DFT results

PBEsol gives the Ag-Au-Al compound AgAu3Al (Cm, #8) (remark: doubtful: the cell and its end members may not have kept one structure) an energy of mixing from Au4Al and Ag4Al in the I4/m structure of -31.71 meV/atom. EAM (force field) gives Ag2Au2Al (C2/m) (remark: doubtful: the cell and its end members may not have kept one structure) an energy of mixing from Au4Al and Ag4Al in the I4/m structure of -32.00 meV/atom.